First-principles data

Q: What does DFT-r2SCAN give for an Ir-on-Pb substitution (Ir$_\text{Pb}$) in tetragonal perovskite PbTiO$_{3}$?
A: The Bader charge on Ir for defect charge state q = +3 is 1.95 e, the Bader charge on Ir for defect charge state q = +2 is 1.62 e, the Bader charge on Ir for defect charge state q = +1 is 1.28 e, the Bader charge on Ir for defect charge state q = 0 is 0.94 e and the Bader charge on Ir for defect charge state q = -1 is 0.60 e.